Calculated properties

When intermetallic Co₂NiCu [P3m1] is calculated with r2SCAN meta-GGA, the density of states within about 0.4 eV of the Fermi level is 0.722 states/eV per atom, the spin polarisation near the Fermi level is -58.05 % and the largest spin moment on one atom is 1.893 μB.
When Hf at the Zr position (6-fold site) in zirconium tungsten carbide (ZrWC₂) [P3] (1/9 substitution) is calculated with r2SCAN meta-GGA, the density of states within about 0.4 eV of the Fermi level is 0.392 states/eV per atom.
When a neutral Te antisite on the Y site in lanthanum yttrium scandium telluride (La₃Y₂ScTe₆) [C2/m] (36-site supercell) is calculated with HSE06 hybrid DFT, the density of states within about 0.4 eV of the Fermi level is 0.464 states/eV per atom.
We ran TM on a neutral vacancy on the Zr sublattice in Zr₆CN₂ [P3̄1m] (27-site supercell) and found that its density of states within about 0.4 eV of the Fermi level is 0.793 states/eV per atom.
When Zr2V3Ir [P63/mmc] is calculated with vdW-DF-cx, the density of states within about 0.4 eV of the Fermi level is 1.057 states/eV per atom.
We ran OFR2 on strontium magnesium rhodium oxide (Sr₂MgRhO₆) [R3̄] (remark: not the ground state; doubtful: the run may have ended in a false, metastable or unconverged electronic or spin state) and found that its density of states within about 0.4 eV of the Fermi level is 0.646 states/eV per atom and its largest spin moment on one atom is 0.001 μB.
When a neutral vacancy on the Au sublattice in intermetallic SrAuZn₂Sn [I4mm] (25-site supercell) is calculated with HSE06 hybrid DFT, the density of states within about 0.4 eV of the Fermi level is 0.309 states/eV per atom.
When Sc₈Te₃S₅Se₂ [P1] is calculated with r2SCAN meta-GGA, the density of states within about 0.4 eV of the Fermi level is 0.466 states/eV per atom and the energy of mixing from Sc4Te4Se and Sc4S4Se in the C2/m structure is 36.80 meV/atom.
We ran r2SCAN meta-GGA on Cd substituting for Mg in Mg2MnRh3 [P4/mmm] (1 in 8) and found that its density of states within about 0.4 eV of the Fermi level is 0.680 states/eV per atom, its spin polarisation near the Fermi level is -0.32 %, its net spin moment of the cell is 0.108 μB and its largest spin moment on one atom is 3.980 μB.
We ran DFT-LDA on intermetallic Pt₁₀In₅Ga [P2/m] and found that its density of states within about 0.4 eV of the Fermi level is 0.327 states/eV per atom.
When titanium niobium germanide (TiNb₂Ge) [Cmcm] is calculated with DFT-LDA, the density of states within about 0.4 eV of the Fermi level is 0.847 states/eV per atom.
When Fe at the Ti position in alpha-TiCr₂ (1/8 substitution) is calculated with DFT (PBEsol), the density of states within about 0.4 eV of the Fermi level is 0.804 states/eV per atom, the spin polarisation near the Fermi level is 13.00 %, the net spin moment of the cell is 2.867 μB and the largest spin moment on one atom is 2.214 μB.
We ran r2SCAN meta-GGA on Ga at the Si position (6-fold site) in zirconium nickel silicide (Zr₂Ni₁₂Si₇) [P3̄] (1/14 substitution) (remark: doubtful: the average over energy may be far from the value at the Fermi level itself, and can even change the other way) and found that its density of states within about 0.4 eV of the Fermi level is 0.498 states/eV per atom.
We ran r²SCAN+rVV10 on Zn at the Co position (site 2 of 2) in intermetallic Co₃Ni [I4/mmm] (1/24 substitution) and found that its density of states within about 0.4 eV of the Fermi level is 0.812 states/eV per atom, its spin polarisation near the Fermi level is -66.92 %, its net spin moment of the cell is 47.39 μB and its largest spin moment on one atom is 1.983 μB.
When Ru [R3̄m] is calculated with HSE06 hybrid DFT, the density of states within about 0.4 eV of the Fermi level is 0.693 states/eV per atom.
When Sc3Hf3MnTe2 [P-62m] is calculated with SCAN+rVV10, the density of states within about 0.4 eV of the Fermi level is 0.740 states/eV per atom, the spin polarisation near the Fermi level is -1.45 % and the largest spin moment on one atom is 2.081 μB.